Computed values

zirconium silicate (ZrSiO4) in F-43m, no. 216
functional: HSE06@PBE
theoretical band gap: 6.48 eV
expt.: ZrSiO4 (amorphous): band gap = 6.0 eV

Sn2Al2FeMn in P-4m2, no. 115
functional: GGA-PBEsol
lattice constant a: 4.078 Å
lattice constant c: 5.984 Å
density: 6.710 g/cm³
mean distance to the nearest neighbour: 2.576 Å
shortest distance from Sn to its first shell of neighbours: 2.689 Å
longest distance from Sn to its first shell of neighbours: 3.232 Å

wurtzite CdSe in P63mc, +2.4% biaxial strain in the (0001) plane
functional: GGA-PBE
hole mass (harmonic mean over directions): 0.146 m_e
energy relative to the unstrained cell: 7.408 meV/atom
mean in-plane stress, positive in tension: 1.759 GPa
expt.: unstrained CdSe (P63mc): hole mass = 0.6 m_e

TiCsICl2 in P4/mmm, no. 123, -2.25% uniaxial strain parallel to [100]
functional: LDA (VWN)
density of states within about 0.2 eV of the Fermi level: 0.815 states/eV per atom
spin polarisation near the Fermi level: 98.78 %
largest spin moment on one atom: 1.521 μB

SnZrPb2O6 in R3m, no. 160
functional: r²SCAN
theoretical smallest direct gap: 3.504 eV

bismuth(III) sulfide (Bi2S3), 2D sheet, in the Bi2Se3 lattice
functional: PBE+D3(BJ)
electron affinity: 5.64 eV

HfTi2 in C2/m, -2.4% uniaxial strain along [001]
functional: DFT-LDA
density of states within about 0.2 eV of the Fermi level: 1.178 states/eV per atom

Pb2RbI5 in I4/mcm, no. 140, at p = 6 GPa
functional: PBE0@PBE
theoretical smallest direct gap: 2.812 eV